First-principles data

One H2 molecule in MgSiO3 (amorphous) (most stable site in a single supercell, center 2.13 Å from the nearest unperturbed host atom, shortest guest–host distance d(H–Mg) = 2.09 Å) was studied in r2SCAN+rVV10 (remark: not checked against measurements; a learned potential made the glass), where its solution energy E_sol (gas-phase reference, negative = bound) equals -0.09 eV and its ZPE correction to E_sol equals 0.15 eV. Shear displacement of 1/2[1-10] across the (111) slip plane in AlSb (aluminum antimonide) in F-43m (shuffle plane, 3% tension along the slip-plane normal, work done against that constant stress included) was studied in LDA on r2SCAN geometries (remark: not checked against measurements), where its γ_usf with in-plane atomic positions held fixed and relaxation along the plane normal equals 866 mJ/m². Within r2SCAN+rVV10, the InMe3/Al(111) adsorption system with no coadsorbates (intact molecule, surface coverage 0.91 nm^-2) (remark: at best metastable, as a reacted form is lower in r2SCAN+rVV10) is found to have a work function change upon adsorption of 0.14 eV. Within ωB97M-V//r2SCAN+rVV10, SiMe3(OMe) adsorbed on hydroxylated monoclinic HfO2(-111), with 2.3 terminal OH and 2.3 bridging OH per nm² (intact molecule, surface coverage 0.76 nm^-2) (remark: not checked against measurements; at best metastable, as a reacted form is lower in r2SCAN+rVV10) is found to have an adsorption energy (negative if bound) of -1.46 eV. P(i) in CuAl2 (copper dialuminide) in I4/mcm (lowest-energy site, P referenced to gas-phase P2) was studied in RPBE on rescaled r2SCAN geometries (remark: not checked against measurements), where its E_sol (no ZPE) equals 0.17 eV and its dissolution energy with r2SCAN zero-point correction equals 0.21 eV. H transfer from adsorbed CH2NH to the Ni/Si-terminated NiSi(010) surface (unit cell with b < a < c) to give CH2N* and H* was studied in rev-vdW-DF2 (remark: this method missed its lab check), where its activation energy (Ea) relative to the adsorbed reactant state equals 1.70 eV and its apparent activation energy relative to the gas-phase reactant equals -0.78 eV. Within DFT (r2SCAN), a Zn atom (bonded to 4 O; 3.19 Å from the defect) at an O vacancy (charge +2; the missing O was bonded to 1 Ga and 3 Zn; nearest metals Zn at 2.3 Å, Zn at 2.4 Å, Ga at 2.7 Å, Zn at 2.7 Å and Zn at 3.2 Å) in amorphous ternary oxide containing gallium and zinc in a mole ratio of 1 to 5 (remark: not checked against measurements; a learned potential made the glass; without the cell's charged background, about 0.2 eV higher per unit of positive charge; with the core hole its sign may differ) is found to have a Zn 1s BE shift (initial state only) vs. mean Zn BE of the defect-free film of -0.05 eV and a ΔEB(Zn 1s, initial state) with respect to the same site in the defect-free cell of 0.10 eV. Within hybrid DFT (HSE06), Al on In's site with added H near the interface of amorphous Al2O3 on bixbyite In2O3(001) (6.6 Å into the bixbyite In2O3 from interface 1) (remark: one site in one model; its depth differs with its charge; not checked against measurements) is found to have a binding energy (positive if bound) relative to interstitial H 7.3 Å into the bixbyite In2O3 (Fermi level at the VBM of bixbyite In2O3) of -0.25 eV. An In atom (bonded to 6 O; to 5 O without the defect; 3.92 Å from the defect) at an O vacancy (charge +2; the missing O was bonded to 2 In and 1 Ga; nearest metals In at 2.1 Å, In at 2.2 Å, Ga at 2.2 Å, In at 3.2 Å and In at 3.9 Å) in amorphous phase of In-Ga-Zn-O with 4:1:1 cation stoichiometry was studied in DFT (r2SCAN) (remark: such values missed their lab check, which had only other elements; a learned potential made the glass), where its ¹¹⁵In quadrupole coupling C_Q (eQV_zz/h) equals 301 MHz and its electric field gradient asymmetry parameter equals 0.35. Within LAK on r2SCAN geometries, interstitial H (charge 0; as H on metal; nearest metals Zn at 1.6 Å, Ga at 2.5 Å, Zn at 2.8 Å, Ga at 3.0 Å and In at 3.2 Å) in amorphous In-Ga-Zn oxide (In:Ga:Zn = 1:3:2) (remark: not checked against measurements; a learned potential made the glass; the structure isn't a minimum in HSE06; this form is never the stable one in HSE06) is found to have an rms width of the whole ESR spectrum from In, Ga and H hyperfine coupling of 14.6 mT, a square root of the second central moment of the full EPR spectrum due to In, Ga and H hyperfine interactions without the nucleus contributing most of 3.8 mT and a normalized participation ratio of the spin density (~170-atom cell) of 0.041. the protonolysis reaction SiCl(CH3)3(g) + HCOOH(g) → Si(CH3)3(OCHO)(g) + HCl(g) was studied in transition-state theory with Eckart tunneling on r2SCAN-D4//ωB97X-D3(BJ) (remark: the same calculation in ωB97M-V missed its lab check on rates), where its log10 of the bimolecular rate constant in cm³/(molecule·s) at 100 °C (high-pressure limit) equals -27.9, its log10 of the bimolecular rate constant in cm³/(molecule·s) at 200 °C (high-pressure limit) equals -25.2, its log10 of the bimolecular rate constant in cm³/(molecule·s) at 300 °C (high-pressure limit) equals -23.4 and its log10 of the bimolecular rate constant in cm³/(molecule·s) at 400 °C (high-pressure limit) equals -22.1. Within DFT (PBEsol), polar orthorhombic (Pca21) HfO2 with Ce on 6.25% of the cation sites ((111) film at +3% biaxial strain, one quasi-random Hf30Ce2O64 cell, single domain, axis 1 the long one and 3 along the polarization as counted from fluorite) (remark: not checked against measurements; functionals disagree widely) is found to have a d33,eff of a clamped film along the film normal of -0.33 pm/V.